r2SCAN+rVV10 run on tetragonal Mg5In4Ga4Se17 (space group I-4) finished: formation energy from the elements = -0.92 eV per atom